Calculated properties

## EuRu2GaAs (I4mm)
MACE-MPA-0 (machine-learned potential) results
remark: without LO-TO splitting
highest zone-center phonon: 260 cm-1

## Al2SeS (P-6m2, no. 187)
rev-vdW-DF2 results
lowest optical phonon at the zone centre (negative if imaginary): 27.01 cm⁻¹

## CuGaSTe (R3m)
DFT-PBEsol results
lowest optical phonon at the zone centre (negative if imaginary): 46.85 cm⁻¹

## GeSi2N4 (P21/m), at 10 GPa
DFT-PBEsol results
hole mass (harmonic mean over directions): 1.110 m_e